Calculated properties

GaPt3Fe [C2/c], (001)-oriented surface, slab thickness = 4.4 Å; SevenNet-0 (machine-learned potential); E_surf: 1.31 J/m^2
TiCaN2 [Pmmn], (100)-oriented surface, slab thickness = 3.6 Å; DFT-r2SCAN; E_surf: 1.19 J/m^2